Computed values

| crystal | space group | method | electron effective mass m* [mₑ] |
|---|---|---|---|
| BaPdO$_{3}$ | P6$_{3}$/mmc | vdW-DF3-opt2 | 0.99 |